Computed values

Σ41 (443)[1-10] symmetric tilt grain boundary in CsCl-type RhAl by DFT (r2SCAN) (remark: a lower structure may exist) => nearest-neighbor Al-Al distance (shortest) 2.46 Å, shortest Al-Rh contact 2.38 Å, nearest-neighbor Rh-Rh distance (shortest) 2.67 Å
Σ55 (756)[11-2] symmetric tilt grain boundary in fcc Al by DFT (r2SCAN) => nearest-neighbor Al-Al distance (shortest) 2.63 Å